When CrRh6Pt (P4/mmm) is calculated with r2SCAN meta-GGA, the elastic constant C13 is 173.4 GPa, the elastic constant C33 is 393.7 GPa, the elastic constant C44 is 175.1 GPa, the largest local spin magnetic moment μ_spin is 2.690 μB, the ν_VRH is 0.255 and the polycrystalline longitudinal sound velocity is 5.853 km s⁻¹.
We ran GGA-PBEsol on BiCuSr (No. 187) and found that its elastic constant C13 is 16.54 GPa, its elastic constant C33 is 72.12 GPa, its elastic constant C44 is 21.30 GPa, its ν_VRH is 0.257, its polycrystalline longitudinal sound velocity is 3.391 km s⁻¹ and its transverse acoustic velocity v_T in polycrystalline form is 1.940 km s⁻¹.